Simulation summary

When rhombohedral Y₄Ni₃HfO₁₄ (R3̄m) is calculated with r2SCAN+U, the G is 114 GPa and the Young's modulus (Y) is 288 GPa.
We ran PBEsol on rhombohedral V₃W (R3̄m) and found that its G is 52 GPa and its Young's modulus (Y) is 145 GPa.
We ran r2SCAN+U on orthorhombic BaNiO₂ (Cmcm) and found that its G is 31 GPa and its Young's modulus (Y) is 83 GPa.
We ran r2SCAN on a (001) slab of tetragonal lead titanate (PbTiO₃) (P4₁22) and found that its ionisation energy is 5.64 eV. In the lab, PbTiO3 (P4mm) shows an ionisation energy of 6.9 eV (valence band maximum relative to vacuum).
We ran Boltzmann equation in PET-MAD, on a structure that the potential relaxed and DFT didn't on MgZn2O3 (P3m1) (temperature: 300) and found that its mean phonon thermal conductivity κph at room temperature from the Peierls-Boltzmann equation with a learned interatomic potential is 32.31 W/m-K, its MLIP-BTE lattice thermal conductivity κL in the best-conducting direction at room temperature is 38.95 W/m-K, its lattice thermal conductivity along the least conductive direction at room temperature (BTE, machine-learned potential) is 19.04 W/m-K, its max/min LTC anisotropy at room temperature (MLIP-BTE) is 2.05, its average lattice thermal conductivity without isotope scattering at room temperature from the Boltzmann transport equation with a machine-learned interatomic potential is 35.39 W/m-K and its mean relative phonon linewidth at room temperature (BTE, machine-learning potential) is 0.71 %.
When the rhombohedral TlBa₂NbO₆ (112̄0) surface (R3̄) is calculated with r2SCAN, the specific surface energy is 1.02 J/m2.
When orthorhombic TlAgZn₂As₂Se₄S₂ (I222) is calculated with r2SCAN, the G is 15 GPa and the Young's modulus (Y) is 39 GPa.
We ran r2SCAN on La3ThP4 (Pm-3m) and found that its magnetization M is 0.00 μ_B/atom.